DFT results

Q: What does RPBE//rev-vdW-DF2 give for the loss of one N atom from adsorbed NCCN to the Rh(111) surface, leaving CCN* and N* (remark: not checked against measurements)?
A: The ΔEr (each adsorbed species calculated separately) is -0.95 eV.

Task: estimate the RPBE//rev-vdW-DF2 result for the loss of one H atom from adsorbed CH₃CH to the Al/Sc-terminated Al₃Sc(111) surface, leaving CH₂CH* and H* (remark: not checked against measurements).
Answer: ΔEr (each adsorbed species calculated separately) 0.71 eV

Q: What does r2SCAN+rVV10 give for the reaction C2H2N3* + H* → triazole at a full inhibitor layer of 1,2,4-triazole (bound by triazole + OH* → C2H2N3* + H2O; 3.4 per nm²) on a-SiO₂ (4.1 OH/nm²) (cell footprint 1.45 nm²) (remark: this method missed its lab check on layers' densities and losses; one patch of a glass that a learned potential made; the slab has a lower form)?
A: The reaction energy with products at infinite separation is 2.02 eV.

Task: estimate the r2SCAN+rVV10 result for the reaction Si-O + H2O → Si-OH + H-O of one molecule with one Si-O bond in vitreous Hf₂Si₂O₅N₂ (for one representative 1.59 Å Si–O bond, attacked Si coordinated by 3 O and 1 N, leaving O by 2 Si, Si–O–Si angle 171°) (remark: this method missed its lab check on reaction energies; a learned potential made the glass; other bonds change too; the search is unsure in glasses with a metal; the attacked bond doesn't fully break).
Answer: reaction energy ΔE referenced to the isolated molecule and the bare glass, negative if favorable 0.72 eV

Q: What does optB88-vdW//rev-vdW-DF2 give for the reaction (EtCp)* → cyclo[C(CHCH3)CHCHCHCH]* + H* on Ru/Si-terminated CsCl-type RuSi(110) (remark: not checked against measurements)?
A: The ΔEr (each adsorbed species calculated separately) is 0.29 eV.

Q: What does rev-vdW-DF2 give for the elementary step HN(CH₃)₂* + * → N(CH₃)₂* + H* on C54-TiSi₂(111) with Si termination (remark: not checked against measurements)?
A: The ΔEr (each adsorbed species calculated separately) is -0.22 eV.

Task: estimate the RPBE//rev-vdW-DF2 result for the reaction Ti(CH3CH(CH3)O)2N* → Ti(CH3CH(CH3)O)2* + N* on N/Ti-terminated TiN(100) (remark: this method puts whole depositions too far uphill).
Answer: ΔEr (each adsorbed species calculated separately) 2.67 eV

Q: What does rev-vdW-DF2 give for the dissociation of adsorbed BC into adsorbed B and C on the (0001) surface of ruthenium (remark: not checked against measurements)?
A: The ΔEr (each adsorbed species calculated separately) is -0.14 eV.

Task: estimate the optB88-vdW//r2SCAN+rVV10 result for the reaction O-H* + MoF6 → O-MoF5* + HF (with that O pulled off the surface in the product's settled form) on a-TiO₂ (4.1 OH/nm²) (cell footprint 1.46 nm²) (remark: not checked against measurements; one patch of a glass that a learned potential made).
Answer: energy change of reaction from isolated reactants to adsorbed products -0.27 eV, reaction energy to the fully separated products, referenced to the separated reactants 0.12 eV, reaction energy from the separated reactants to the separated products, with the surface annealed -0.68 eV and by-product desorption energy 0.39 eV

Task: estimate the optB88-vdW//r2SCAN+rVV10 result for the reaction HfCp2Cl2 → Hf(C5H5)2Cl* + Cl* (HfCp2Cl2 = dichlorobis(cyclopentadienyl)hafnium) at a full inhibitor layer of butanethiol (bound by BuSH → C4H9S* + ½ H2; 6.1 per nm²), less one molecule per cell, on Cu(111) (clean surface) (cell footprint 1.48 nm²) (remark: not checked against measurements; a product has no bond to the surface, and might desorb; a surface atom is drawn up, over an unknown barrier; the inhibitors move aside, over an unknown barrier).
Answer: energy change of reaction from isolated reactants to adsorbed products 0.74 eV

Task: estimate the HSE06-D3(BJ)//r2SCAN+rVV10 result for the reaction BH3(g) → BH2* + H* (dissociative adsorption) at the two atoms of one dimer (bare Ge and bare Ge) on clean Ge0.875Sn0.125(001)-2×1, strained to the lattice of Ge (−1.9%) (2.56 nm² cell) (remark: not checked against measurements; one random arrangement of the alloy; other bonds change too).
Answer: E(product) − E(separated reactants) -1.40 eV

Q: What does optB88-vdW//rev-vdW-DF2 give for the reaction ScCpCl* → Sc(Cp)* + Cl* on Sc/Si-terminated ScSi(010) (axes c < a < b) (remark: this method puts whole depositions too far uphill; the program warned about an electronic state)?
A: The ΔEr (each adsorbed species calculated separately) is 0.78 eV.

Q: What does RPBE//rev-vdW-DF2 give for the reaction TiCl4* + SiI3* → TiCl3* + SiClI3* on Si-terminated TiSi(210) (axes b < c < a) (remark: this method puts whole depositions too far uphill; an adsorbate has partly split)?
A: The ΔEr (each adsorbed species calculated separately) is 0.23 eV.

Task: estimate the RPBE//rev-vdW-DF2 result for the reaction Al(N(CH3)2)3* + Co(tmeda)Cl2* → Al(N(CH3)2)3Cl* + Co(tmeda)Cl* on Al/Co-terminated CoAl(110) (tmeda: tetramethylethylenediamine) (remark: this method puts whole depositions too far uphill; may include the slab's own magnetism).
Answer: ΔEr (each adsorbed species calculated separately) 0.09 eV

Q: What does rev-vdW-DF2//r2SCAN+rVV10 give for the reaction [C4H9S]* + Ru(tmm)(CO)3 → [C4H9S]Ru(tmm)(CO)2* + CO (Ru(tmm)(CO)3 = tricarbonyl(trimethylenemethane)ruthenium) at a full inhibitor layer of butanethiol (bound by BuSH → C4H9S* + ½ H2; 5.9 per nm²), less one molecule per cell, on Mo(110) (clean surface) (cell footprint 1.54 nm²) (remark: not checked against measurements)?
A: The energy change of reaction from isolated reactants to adsorbed products is 0.25 eV.

Q: What does rev-vdW-DF2//r2SCAN+rVV10 give for the reaction O-H* + MoO2Cl2 → O-MoO2Cl* + HCl at a full inhibitor layer of (dimethylamino)trimethylsilane (bound by SiMe3(NMe2) + H* → SiC3H9* + C2H7N; 3.0 per nm²), less one molecule per cell, on m-ZrO₂(1̄11) hydroxylated with 4.5 bridging OH nm⁻² (cell footprint 1.33 nm²) (remark: not checked against measurements)?
A: The reaction energy to the fully separated products, referenced to the separated reactants is -1.13 eV.